Simulation summary

| Crystal | Space group | Functional | Result |
|---|---|---|---|
| Ti2SnO6 | P-31m | r2SCAN+rVV10 | lowest Γ-point optical vibrational wavenumber 26 cm^-1; ω_max(Γ) with LO–TO splitting 776 cm^-1 |
| CaLaFeSnO6 | Pc | r2SCAN+U | lowest Γ-point optical vibrational wavenumber 96 cm^-1 |
| Ag2BeSnS4 | I-42m | r2SCAN+rVV10 | lowest Γ-point optical vibrational wavenumber 49 cm^-1; ω_max(Γ) with LO–TO splitting 569 cm^-1; largest principal static dielectric constant 9.83 |
| wurtzite MgSe | P63mc | r2SCAN+rVV10 | lowest Γ-point optical vibrational wavenumber 59 cm^-1; ω_max(Γ) with LO–TO splitting 347 cm^-1; mean polar phonon frequency 274 cm^-1 |
| KNa2BaFeTi3Si4O18 | P1 | r2SCAN+U | lowest Γ-point optical vibrational wavenumber 83 cm^-1 |
| Gd2MoO6 | I4_1/acd | r2SCAN+U | lowest Γ-point optical vibrational wavenumber 35 cm^-1 |
| Ba2Mn(OH)6 | P21/c | r2SCAN+U | lowest Γ-point optical vibrational wavenumber 65 cm^-1 |
| MgGa2Se2S2 | R-3m | r2SCAN+rVV10 | lowest Γ-point optical vibrational wavenumber 38 cm^-1; ω_max(Γ) with LO–TO splitting 461 cm^-1; out-of-plane static relative permittivity εr 6.62 |
| Fe4O5 | Cmcm | r2SCAN+U | lowest Γ-point optical vibrational wavenumber 47 cm^-1 |
| Ti2Si2O7 | C2/m | r2SCAN+rVV10 | lowest Γ-point optical vibrational wavenumber 142 cm^-1 |
| Gd3CuO6 | Amm2 | r2SCAN+U | lowest Γ-point optical vibrational wavenumber 63 cm^-1 |
| In7Te10 | R32 | r2SCAN+rVV10 | lowest Γ-point optical vibrational wavenumber 24 cm^-1; ω_max(Γ) with LO–TO splitting 198 cm^-1; largest principal static dielectric constant 13.8 |
| CuCo2SiO5 | C2/m | r2SCAN+U | lowest Γ-point optical vibrational wavenumber 53 cm^-1 |
| Hf5Ga2C3 | R-3m | r2SCAN meta-GGA | lowest Γ-point optical vibrational wavenumber 49 cm^-1; ω_max(Γ) without LO-TO splitting 623 cm^-1 |
| TlMnF4 | C2/c | r2SCAN+U | lowest Γ-point optical vibrational wavenumber 29 cm^-1 |
| Th2NiC2 | I4/mmm | r2SCAN meta-GGA | lowest Γ-point optical vibrational wavenumber 85 cm^-1; ω_max(Γ) without LO-TO splitting 588 cm^-1 |
| nickel gallate (NiGa2O4) | Imma | r2SCAN+U | lowest Γ-point optical vibrational wavenumber 147 cm^-1 |
| copper molybdate-III | - | r2SCAN meta-GGA | lowest Γ-point optical vibrational wavenumber 107 cm^-1 |
| double perovskite Sr2LuRuO6 | - | r2SCAN meta-GGA | lowest Γ-point optical vibrational wavenumber 85 cm^-1 |
| Li2MnSiS4 | I-4 | r2SCAN meta-GGA | lowest Γ-point optical vibrational wavenumber 109 cm^-1 |
| K4GeSe4 | P-43n | r2SCAN+rVV10 | lowest Γ-point optical vibrational wavenumber 30 cm^-1; ω_max(Γ) with LO–TO splitting 292 cm^-1; 1/ε∞ − 1/ε_0 0.1191 |
| Tl2HgSnS4 | I-42m | r2SCAN+rVV10 | lowest Γ-point optical vibrational wavenumber 20 cm^-1; ω_max(Γ) with LO–TO splitting 366 cm^-1; largest principal static dielectric constant 43.5 |
| Sr2GdCu2NbO8 | I4/mcm | r2SCAN+U | lowest Γ-point optical vibrational wavenumber -88 cm^-1 |
| Ag2MgSiS4 | Pc | r2SCAN+rVV10 | lowest Γ-point optical vibrational wavenumber 32 cm^-1; ω_max(Γ) with LO–TO splitting 545 cm^-1; largest principal static dielectric constant 7.64 |
| SrV3O7 | Pmmn | r2SCAN+U | lowest Γ-point optical vibrational wavenumber 77 cm^-1 |
| CaCdSe2 | Pmn2_1 | r2SCAN+rVV10 | lowest Γ-point optical vibrational wavenumber 33 cm^-1; ω_max(Γ) without LO-TO splitting 229 cm^-1 |
| Cd4O3(OH)2 | P-3m1 | r2SCAN+D4 | lowest Γ-point optical vibrational wavenumber 50 cm^-1; ω_max(Γ) with LO–TO splitting 3790 cm^-1; out-of-plane static relative permittivity εr 8.78 |
| Ni2FeSbO6 | R3 | r2SCAN+U | lowest Γ-point optical vibrational wavenumber 180 cm^-1 |
| rock-salt nickel oxide | - | r2SCAN+U | lowest Γ-point optical vibrational wavenumber 390 cm^-1 |
| SiSeS | P2_1/c | r2SCAN+rVV10 | lowest Γ-point optical vibrational wavenumber 58 cm^-1; ω_max(Γ) with LO–TO splitting 599 cm^-1; out-of-plane static relative permittivity εr 4.31 |
| Ba2Cu(AsO4)2 | C2/m | r2SCAN meta-GGA | lowest Γ-point optical vibrational wavenumber 64 cm^-1 |
| Mn3WO6 | R-3 | r2SCAN+U | lowest Γ-point optical vibrational wavenumber 75 cm^-1 |